Computed values

At the DFT-r2SCAN level, Ba4CdRu3O12 in C2/m, no. 12 shows a m*h,∥c of 4.7 mₑ and a hole mass along the b-axis of 16 mₑ.
According to DFT-r2SCAN, AgZnF3 in P4/mbm, no. 127 has a m*h,∥c of 1.8 mₑ.
According to r2SCAN+U, LiSr3FeO6 in R-3c, no. 167 has an effective hole mass parallel to the ab plane of 4.3 mₑ and a m*h,∥c of 2.0 mₑ.
According to DFT-r2SCAN, SrCuScSe2S in Cmcm, no. 63 has a hole effective mass along the a axis of 0.32 mₑ, a m*h,∥c of 1.3 mₑ and a hole mass along the b-axis of 1.3 mₑ.
At the r2SCAN+rVV10 level, C8H7CuF3N4O4S in Cc, no. 9 shows a hole mass along the b-axis of 23 mₑ, a valence-band hole effective mass at an angle of 9° to the reciprocal axis a* of 30 mₑ and a mh at 9° to [001] of 38 mₑ.
According to DFT-r2SCAN, Li5BSe4 in Pmmn, no. 59 has a hole effective mass along the a axis of 0.52 mₑ, a hole mass along the b-axis of 4.6 mₑ and a m*h,∥c of 5.0 mₑ.
At the r2SCAN+rVV10 level, BaCaZnSe3 in Cmcm, no. 63 shows a hole effective mass along the a axis of 0.54 mₑ, a hole mass along the b-axis of 1.1 mₑ and a m*h,∥c of 1.3 mₑ.
At the r2SCAN+rVV10 level, Cs3Ho3NpS8 in R-3m, no. 166 shows an effective hole mass parallel to the ab plane of 1.6 mₑ and a m*h,∥c of 13 mₑ.
At the r2SCAN+rVV10 level, La3AuSiSe7 in P63 shows an effective hole mass parallel to the ab plane of 0.93 mₑ and a m*h,∥c of 4.3 mₑ.
At the DFT-r2SCAN level, Cs3Hg2F7 in I4/mmm, no. 139 shows an effective hole mass parallel to the ab plane of 0.98 mₑ.
At the DFT-r2SCAN level, Ba4GaON3 in Pbca, no. 61 shows a m*h,∥c of 0.97 mₑ and a hole effective mass along the a axis of 0.97 mₑ.
According to r2SCAN+rVV10, NaLi2Tl3Br6 in C2/m, no. 12 has a hole effective mass along a direction 20° from [10−1] of 0.33 mₑ, a hole mass along the b-axis of 1.3 mₑ and a hole effective mass along a direction 22° from [101] of 1.8 mₑ.